DFT results

Within DD-r2SCANH, BiCdInCl6 (P312, trigonal) is found to have a calculated bandgap energy of 5.2 eV. Within r2SCAN meta-GGA, SnTaBa2O6 (P4/mmm, tetragonal) (uniaxial strain ε = -0.75% along [110]) is found to have a mean atomic volume of 14 A^3/atom. Within WC, ZrHf3N4 (Pmm2, orthorhombic) is found to have a density of states within about 0.2 eV of the Fermi energy of 0.269 states/eV per atom. Within N12-SX, ZnCuLaMg (F-43m, cubic) is found to have a density of states within about 0.2 eV of the Fermi energy of 0.379 states/eV per atom and an average band velocity magnitude at E_F of 5.164 10⁵ m/s. Within TM, AlB2-type ScB2 (P6/mmm) is found to have a density of states within about 0.4 eV of the Fermi energy of 0.290 states/eV per atom. hafnium disulfide (R-3m, rhombohedral) (pressure: 0.5 GPa) was studied in r2SCAN+D3(BJ), where its mean atomic volume equals 22 A^3/atom. GaNi2Pd (P4/mmm, tetragonal) was studied in HISS (remark: doubtful: the cell isn't fully relaxed), where its net magnetization equals 0.5 μB per atom. Al3P2As (P63mc) (on the lattice of Ga3P2As) was studied in RS-DDH, where its calculated bandgap energy equals 2.4 eV.